Computed values

CaB6 in Pm-3m, #221, (1 1 1) slab by r²SCAN+rVV10 => surface energy per unit area 2.26 J m⁻²